Compound; Space group; Functional; Remark; Formation energy [eV/atom]
Ag2 Al1 Ba1; R-3m, #166; HSE06 hybrid DFT; doubtful: it includes the strain energy of another functional's geometry; -0.24